Task: estimate the r2SCAN result for PtS [P42/mmc] (-0.5% uniaxial strain along [100]).
Answer: lowest optical phonon at the zone centre (negative if imaginary) 108.7 cm⁻¹

Q: What does HSE06 give for AgMnO$_{2}$ [C2/m, no. 12] (-1% isotropic strain within the (100) plane) (remark: not the ground state)?
A: The magnetic moment is 1.00 μB per atom.

Task: estimate the HISS result for anti-ReO3 copper nitride (+2.25% isotropic strain within the (001) plane).
Answer: calculated smallest direct gap 2.098 eV, energy relative to the unstrained cell 11.46 meV/atom and mean in-plane stress, positive in tension 5.591 GPa
Experimentally, Cu3N (Pm-3m) has a smallest direct gap of 1.77 eV (direct Tauc gap, N-rich film sputtered in N2+Ar at 3.5 Pa, surface oxidised, transmission).

Task: estimate the r2SCAN result for YMgPd$_{6}$ [P4/mmm, no. 123].
Answer: density 9.620 g/cm³, mean distance to the nearest neighbour 2.792 Å, lattice constant a 4.042 Å, lattice constant c 7.943 Å and mean distance from the Y site to its 12 nearest neighbours 2.885 Å

Q: What does PET-OMat-S+D3(BJ) (machine-learned potential) give for HfTi$_{2}$SiC$_{4}$ [P3m1, no. 156] (+1.6% isotropic strain within the (0001) plane)?
A: The energy relative to the unstrained cell is 2.831 meV/atom and the mean in-plane stress, positive in tension is 2.243 GPa.

Task: estimate the PBEsol result for TaWGeSi3 [P4mm].
Answer: volume 14.2 Å³ per atom

Task: estimate the AM05+SOC result for TlInZnSiTe4 [I222] (remark: doubtful: it includes the strain energy of another functional's geometry).
Answer: energy of mixing from Tl2ZnSiTe4 and In2ZnSiTe4 in the I-42m structure 1.122 meV/atom

Task: estimate the HSE06 result for MgSrNF [R3m, no. 160].
Answer: volume 18.9 Å³ per atom